Calculated properties

| Crystal | Symmetry | System | Theory | Remark | Isotropic component of the boron-11 hyperfine interaction [MHz] | ¹¹B anisotropic hyperfine constant b (A∥ = a + 2b) [MHz] |
|---|---|---|---|---|---|---|
| h-BN | P63/mmc | Be on B's site next to a vacancy of B, at the measured lattice, charge -1, spin 1/2, about C1 symmetry, nucleus: B with 3 N at 1.42 to 1.50 Å, 4.08 Å from the atom with the most spin | r2SCAN on HSE06 geometries | in a test radical the isotropic part was over 25% off the all-electron value | 10.8 | 1.65 |